Calculated properties

- tetragonal Cs2KSbF6 in I4/m, No. 87: r²SCAN, calibrated ¹²¹Sb isomer shift -12.41 mm/s